DFT results

Tl_Ge or Tl_Si at the Si0.5Ge0.5/Si(111) interface, 0.65×10¹⁴/cm²
functional: DFT-r2SCAN
remark: the alloy is an ordered stand-in
segregation energy from bulk Si: -0.15 eV
interfacial segregation energy relative to bulk Si0.5Ge0.5: 0.05 eV

Pt in place of Ni at the interface of NiSi(001) on Si(001), 1.12×10¹⁴ per cm²
functional: DFT-r2SCAN
remark: an idealized interface; this method failed its lab check
electron Schottky barrier height shift, doped minus undoped: -0.01 eV

gallium arsenide/aluminum arsenide heterojunction, pseudomorphic on AlP0.6875Sb0.3125(001)
functional: HSE06 + SOC
conduction-band edge of the second layer above that of the first layer: 0.135 eV
valence-band edge of the first layer above that of the second layer: 0.603 eV
calculated band gap of the first layer: 1.227 eV
calculated band gap of the second layer: 1.966 eV
measured: the interface of GaAs with AlAs: conduction band offset 0.29 eV (AlAs's edge is the higher, 300 K), valence band offset 0.42 eV (in size)

Zn impurity on the Ga site at the Pt(311)/GaN(10-10) interface, 2.02×10¹⁴/cm²
functional: DFT-r2SCAN
remark: an idealized interface; this method failed its lab check on Si and Ge
substitutional impurity energy on the gallium site in the bulk region of GaN, referenced to the principal interface site: 1.22 eV
energy change on moving the dopant from the main interface site to the Ga site in the sixth atomic layer on the GaN side: 1.09 eV
solute energy measured from the principal interface site (substitutional for Ga, third GaN atomic plane): 0.73 eV
E(Ga site, 2nd GaN atomic layer) − E(main interface site): 0.42 eV
relative energy E_rel at the gallium site in the 1st atomic plane of GaN (main interface site taken as zero): 0.00 eV

Ca5Au2 on zinc oxide (000-1)
functional: DFT-r2SCAN
interfacial energy σ: -2.94 J m⁻²

F-43m AlP(110) on P-4m2 InGaP2(112) [zincblende (110)]
functional: r2SCAN+rVV10 with HSE06 band edges
remark: not checked against measurements
valence-band edge of the film above that of the substrate: -0.84 eV
conduction-band edge of the film above that of the substrate: -0.36 eV

Pd(001) on CuAlO2(01−12) (delafossite structure)
functional: r2SCAN+rVV10
interfacial separation: 2.02 Å

InxGa1−xP (x = 0.8125)/InxAl1−xP (x = 0.75) heterojunction, pseudomorphic on InP(001)
functional: HSE06 + SOC
conduction-band edge of the second layer above that of the first layer: 0.274 eV
valence-band edge of the first layer above that of the second layer: 0.116 eV
calculated band gap of the first layer: 1.368 eV
calculated band gap of the second layer: 1.759 eV